Simulation summary

gas-phase dissociative electron attachment e⁻ + CF3CF2CH3 → CF3CF2CH2⁻ (much stretched) + H, parent molecule: 1,1,1,2,2-pentafluoropropane / B2GP-PLYP-D3(BJ)//ωB97X-D3(BJ) (remark: not checked against measurements) / thermochemical onset at 0 K: 2.65 eV
gaseous Fe(CO)4⁺, doublet, cation of: tetracarbonyliron / ωB97X-D3(BJ) (remark: a ground state's spin is unsure) / centre-to-ligand Fe–C distance: 1.903 Å / min ∠C-Fe-C: 90 deg / largest ∠C–Fe–C: 180 deg
gas-phase reaction Al(CH3)2I → Al(CH3)2 + I / r2SCAN+rVV10//PBE0-D3(BJ) (remark: not checked against measurements) / enthalpy of reaction at 298 K: 354.0 kJ/mol
(3-dimethylaminopropyl)dimethylindium adsorbed on hydroxylated β-Ga2O3(010), with 5.8 terminal OH and 5.8 bridging OH per nm², coverage 0.73 × 10¹⁴ cm⁻², molecular state / ωB97M-V//r2SCAN+rVV10 (remark: not checked against measurements; partly dissociated, with a bond stretched by over 18%; a bond of the surface opens) / adsorption energy, defined as E(adsorbate/surface) − E(surface) − E(free adsorbate): -1.60 eV